formula & symmetry & method & result \\
\hline
PtZnSbO$_6$ & P$\bar{3}$1c, #163 & r2SCAN & electrons per atom (filled shells, Sb 5p) 1.0; band centre from the Fermi level (filled shells, Sb 5p) -5.23 eV; electrons per atom (filled shells, O 2p) 5.0; band centre from the Fermi level (filled shells, O 2p) -3.34 eV \\
Sn$_2$MnEr & Pbam, #55 & r2SCAN & electrons per atom (filled shells, Er 5d) 2.3; band centre from the Fermi level (filled shells, Er 5d) -2.36 eV; electrons per atom (filled shells, Mn 3d) 5.6; band centre from the Fermi level (filled shells, Mn 3d) -3.20 eV; electrons per atom (filled shells, Sn 5s) 1.4; band centre from the Fermi level (filled shells, Sn 5s) -7.58 eV \\
Hf$_{4}$AlSnC$_{2}$ & P-6m2 & r2SCAN & electrons per atom (filled shells, Sn 5p) 2.8; band centre from the Fermi level (filled shells, Sn 5p) -3.44 eV; electrons per atom (filled shells, C 2p) 3.3; band centre from the Fermi level (filled shells, C 2p) -3.74 eV \\
Lu$_3$O$_2$F$_5$ & Pnma, #62 & r2SCAN & electrons per atom (filled shells, F 2p) 5.6; band centre from the valence band top (filled shells, F 2p) -3.92 eV \\
Nb4Ge2CN & P-3m1 & r2SCAN & electrons per atom (filled shells, C 2p) 3.2; band centre from the Fermi level (filled shells, C 2p) -4.65 eV; electrons per atom (filled shells, N 2p) 4.0; band centre from the Fermi level (filled shells, N 2p) -6.48 eV \\
Sr2PdPtGa4 & Amm2 & r2SCAN & electrons per atom (filled shells, Ga 4p) 2.3; band centre from the Fermi level (filled shells, Ga 4p) -2.77 eV \\
AuRhMgSc & F$\bar{4}$3m, #216 & r2SCAN & electrons per atom (filled shells, Sc 3d) 1.9; band centre from the Fermi level (filled shells, Sc 3d) -2.64 eV; electrons per atom (filled shells, Rh 4d) 8.7; band centre from the Fermi level (filled shells, Rh 4d) -2.23 eV; electrons per atom (filled shells, Au 5d) 9.6; band centre from the Fermi level (filled shells, Au 5d) -5.44 eV \\
Pd$_2$Ba$_3$As$_3$ & Cmcm, #63 & r2SCAN+rVV10 & electrons per atom (filled shells, As 4p) 4.3; band centre from the Fermi level (filled shells, As 4p) -2.29 eV \\